Computed values

r2SCAN meta-GGA run on amorphous In2O3 with one O atom replaced by F (remark: a learned potential made the glass; not checked against measurements; the sites that gave a value needn't be typical) finished: standard deviation σ of the site-resolved reaction energies for filling oxygen vacancies of charge 0 from ½F2 to give defects of charge +1 with the Fermi level at the bottom of the conduction band = 0.29 eV
HSE06 (relaxed in HSE06) run on F-doped amorphous In-Ga-O (one F_O, In:Ga = 1:5) (remark: a learned potential made the glass; not checked against measurements) finished: standard deviation σ of the site-resolved reaction energies for filling oxygen vacancies of charge +2 from ½F2 to give defects of charge +1 with the Fermi level at the bottom of the conduction band = 0.77 eV